Computed values

Calculations on C7H16AgB11N4 (P-1) with r2SCAN+rVV10 yield an enthalpy of formation of -0.01 eV/atom.
Calculations on InPb2CsCl8 (#2) with r2SCAN+rVV10 yield an enthalpy of formation of -1.60 eV/atom.
With DFT-r2SCAN, we obtain for BiLi3S3 (#148) an enthalpy of formation of -1.10 eV/atom.
With DFT-r2SCAN, we obtain for In5GaBi (P4/mmm) an enthalpy of formation of 0.06 eV/atom.
With DFT-r2SCAN, we obtain for SnMgSr (#129) an enthalpy of formation of -0.67 eV/atom.
With r2SCAN+rVV10, we obtain for C9H15NO7 (#4) an enthalpy of formation of -0.40 eV/atom.
With DFT-r2SCAN, we obtain for Al2IrCo2FeTi2 (#115) an enthalpy of formation of -0.67 eV/atom.
With r2SCAN+rVV10, we obtain for AgK4At3 (#65) an enthalpy of formation of -1.03 eV/atom.